{"compound": "substrate-free HfO₂ film with a thickness of 6 cation layers, cut parallel to the (001) plane of the polar Pca21 crystal", "system": "polar axis c, 1×2 cell, with 2 × (OH⁻ added on the positive face and H⁺ added on the negative face), doped with 1 Ba for Hf and 1 O vacancy per 52 Å² cell, dopants in the outermost cation layer at the polarization's positive face", "method": "one-shot HSE06 on r2SCAN+rVV10 orbitals and geometries", "remark": "the same calculation in r2SCAN+rVV10 missed its lab check; the doped film is only metastable with the dopants in the middle; includes a lasting rearrangement of the host with the dopants in the middle", "segregation energy from the film's middle (negative if favorable) [eV per Ba]": -2.345}